First-principles data

| Compound | System | Functional | Remark | Result |
|---|---|---|---|---|
| CH3CHCH2(a) → CH2CHCH2(a) + H(a) on the Al-terminated (001) face of θ-CuAl2 | - | r2SCAN+rVV10//rev-vdW-DF2 | not checked against measurements | surface reaction energy ΔE, each adsorbate in its own cell 0.37 eV |
| hexagonal wurtzite Al0.67Sc0.33N(0001) slab between the N-terminated (111) surfaces of two TiN electrodes shorted together | 8-cation-layer film, minority cations ordered in zigzag chains, rocksalt TiN electrodes strained to the film lattice, monodomain with sharp interfaces, at the contact where P points toward the electrode | r2SCAN+rVV10 | not checked against measurements; the electrode is strained by up to 5.6% | surface density of contacts between the film's Al and the electrode's N 3.6 per nm²; minimum Al(film)–N(electrode) interatomic distance d_min 1.97 Å; average Al(film)–N(electrode) contact distance 1.97 Å; surface density of contacts between the film's Sc and the electrode's N 10.9 per nm²; minimum Sc(film)–N(electrode) interatomic distance d_min 2.37 Å; average Sc(film)–N(electrode) contact distance 2.39 Å |
| one Cl atom on free-standing monolayer h-BN with a single B vacancy | - | r2SCAN+rVV10 | barely checked against measurements | energy released on binding the free atom at its most stable site 2.40 eV; energy relative to ½ Cl2 (at its deepest site) -1.11 eV; energy relative to an adatom on the pristine sheet (at its deepest site) -1.76 eV |
| a-Si3N4 surface bearing 4.3 NH2 groups and 4.3 NH groups per nm² | reaction [C2H3O2]* + Ru(tmm)(CO)3 → [C2H3O2]Ru(tmm)(CO)2* + CO (Ru(tmm)(CO)3 = tricarbonyl(trimethylenemethane)ruthenium) at a full inhibitor layer of acetic acid (bound by AcOH + NH2* → C2H3O2* + NH3; 4.3 per nm²), lateral cell area 1.16 nm², under 10 Pa of gas | transition-state theory on optB88-vdW//r2SCAN+rVV10 | not checked against measurements; an unconfirmed saddle; its edge-sharing tetrahedra may be unusually reactive; one patch of a glass that a learned potential made; the slab has a lower form; with estimated vibrations | log₁₀ of the net reaction rate per surface site (s⁻¹) at 150 °C, side reactions ignored -13.4; log₁₀ of the net reaction rate per surface site (s⁻¹) at 250 °C, side reactions ignored -10.9; log₁₀ of the net reaction rate per surface site (s⁻¹) at 350 °C, side reactions ignored -9.1 |
| thermal ALD of RuAl on Al-terminated RuAl(100) from Ru(acac)3, then AlH3(N(CH3)3) | doses: 10 Pa for 2 s then 100 Pa for 10 s, with 5 s purges, acac: acetylacetonate | a mean-field microkinetic model on r2SCAN+rVV10//rev-vdW-DF2 (worse than guessing on published processes) | this model missed its lab check; the model has no sink for the precursor's carbon, so any that stays limits growth; some by-products' volatility is assumed; saturation is unsure, as dense layers rebuild the surface; no growth of RuAl, with solid Al2O3 favoured; that may be false, as this functional puts deposition too far uphill; not yet steady | net Al growth per cycle at 100 °C 0.00 atoms/nm²; net Ru growth per cycle at 100 °C 0.025 atoms/nm²; net Al growth per cycle at 200 °C 0.028 atoms/nm²; net Ru growth per cycle at 200 °C 0.049 atoms/nm² |
| amorphous InGaO_x (In/Ga = 3/1) | Ga atom (bonded to 4 O; 3.23 Å from the defect) at interstitial H (charge +1; as a hydroxyl; nearest metals In at 2.5 Å, In at 2.7 Å, In at 2.7 Å, In at 2.9 Å and In at 3.0 Å) | DFT-r2SCAN | such values missed their lab check; a learned potential made the glass; includes a lasting rearrangement of the glass | NQCC C_Q for Ga-71 19.0 MHz; quadrupole asymmetry parameter η 0.57 |
| MoN(CO)3_ads → MoN(CO)2_ads + CO_ads on Mo2N(001) (β phase, Mo/N surface termination) | - | r2SCAN+rVV10//rev-vdW-DF2 | this method puts whole depositions too far uphill | surface reaction energy ΔE, each adsorbate in its own cell -0.51 eV |
| wurtzite CoO(0001) with 5.7 bridging OH per nm² (a model of cobalt's native oxide) versus methylated amorphous SiO2 (a model of SiOCH), with 2.8 Si-CH3 and 1.4 OH per nm² | initial uptake of bis(ethylcyclopentadienyl)ruthenium after the inhibitor acetic acid (100 Pa; a full layer wherever it stays), precursor partial pressure 10 Pa | transition-state theory on r2SCAN+rVV10 (no better than guessing on published processes) | this method missed its lab check on sticking probabilities; first steps on ideal surfaces, not a film's selectivity; one patch of a glass that a learned potential made; the limits are for a further step that takes 1 s or no time; the slab may have a lower form; this approach missed its lab check on selectivity; uptake on oxidised Co is rough | lower bound of log10 of the oxidized-Co-to-SiOCH uptake-rate ratio at 150 °C -10.7; lower bound of log10 of the oxidized-Co-to-SiOCH uptake-rate ratio at 250 °C -12.2; lower bound of log10 of the oxidized-Co-to-SiOCH uptake-rate ratio at 350 °C -13.1; upper limit of the common logarithm of the ratio of the uptake rate on oxidized cobalt to that on SiOCH at 150 °C 1.7; upper limit of the common logarithm of the ratio of the uptake rate on oxidized cobalt to that on SiOCH at 250 °C 0.3; upper limit of the common logarithm of the ratio of the uptake rate on oxidized cobalt to that on SiOCH at 350 °C -0.6 |